bare Si(001)-(2×1) surface, biaxial strain −1.5%, reaction SiHCl3(g) → SiHCl2* + Cl* (dissociative adsorption; the two halves go to the two atoms of one dimer) at whichever two nearby dimer atoms give the lowest path (bare Si and bare Si), 2.29 nm² slab cell by r²SCAN+rVV10 -> Si-Si distance at the transition state (a bond that the reaction forms) 3.02 Å, Cl-Si distance at the transition state (a bond that the reaction forms) 2.39 Å, Si-Cl distance at the transition state (a bond that the reaction breaks) 2.17 Å, lower bound on the transition state's imaginary frequency 87 cm-1